Calculated properties

[GGA-PBEsol] LuCuSnS3 (space group P21/m): static dielectric constant κ = 38
[GGA-PBEsol] Zr3BC3 (space group P4/mmm): D_calc = 6.293 g/cm^3, mean nearest-neighbor separation = 1.934 Å, unit cell dimension a = 3.310 Å, lattice constant c = 7.719 Å, first-shell ⟨d⟩ at the Zr site = 2.328 Å
[r2SCAN+SOC] ScAu4Zn3 (space group P4/mmm): mean atomic volume = 16 Å^3/atom
[r2SCAN+D3(BJ)] YVS4 (space group P-1) (remark: doubtful): me* = 2.00 mₑ
[LDA] NbIrNiAl (space group F-43m): electronic density of states near the Fermi level (within about 0.2 eV) = 1.091 states/eV per atom, ⟨vF⟩ = 2.183 10⁵ m/s
[GGA-PBEsol] MgBeAsH (space group P3m1) (remark: without LO-TO splitting): highest-frequency Γ mode without LO–TO splitting = 1524 cm⁻¹
[r²SCAN] PbSnSSe (space group R3m), under 3 GPa pressure (remark: without LO-TO splitting): highest-frequency Γ mode without LO–TO splitting = 197 cm⁻¹
[vdW-DF3-opt2] CaN2Cl2 (space group C2/m): calculated E_gap = 5.3 eV